First-principles data

Calculations on tetragonal KBa2CuO3 [P4/mmm, No. 123] with PBE yield a density of 4.85 g/cc, an energy above the lowest-energy combination of other phases of 1 meV atom⁻¹ and a crystal binding energy relative to isolated atoms of 4.37 eV atom⁻¹.

Calculations on monoclinic MgMnO2 [C2/c, No. 15] with r2SCAN+U yield a V/N of 10 Å³ per atom.